crystal; case; functional; remark; log10 of the first-order rate constant in s⁻¹ for barrier crossing from the adsorbed state at 100 °C; log10 of the first-order rate constant in s⁻¹ for barrier crossing from the adsorbed state at 200 °C; log10 of the first-order rate constant in s⁻¹ for barrier crossing from the adsorbed state at 300 °C; log10 of the first-order rate constant in s⁻¹ for barrier crossing from the adsorbed state at 400 °C
SiO₂(101) (α-cristobalite, 4.9 single silanols/nm²); "reaction Al-O-H* + ZrCl4 → Al-O-ZrCl3* + HCl (next cycle's ligand exchange; following O-H* + AlMe3 → O-AlMe2* + CH4 and then O-AlMe2* + H2O → O-AlMe(OH)* + CH4 and then O-AlMe(OH)* + H2O → O-Al(OH)2* + CH4; the grafted Al is bonded to one O and one OH of the surface), calculated in a cell of 1.63 square nanometers"; transition-state theory on rev-vdW-DF2//r²SCAN+rVV10; "r2SCAN+rVV10 missed its lab check on barriers; the products lie above the transition state; the starting surface has a lower form"; 1.2; 3.7; 5.3; 6.4